θ-Al2O3, Vac(O) center, charge +1, spin 1/2, on the O site with 3 Al at a mean 1.83 Å, about Cs symmetry, nucleus: Al with 3 O at 1.74 to 1.77 Å, with the most spin; DD-PBE0 on HSE06 geometries (remark: this charge is never the stable one; the isotropic part lacks core polarization); ²⁷Al Fermi contact coupling A_iso 448 MHz; ²⁷Al dipolar hyperfine coupling b (A_∥ = a_iso + 2b) 28.2 MHz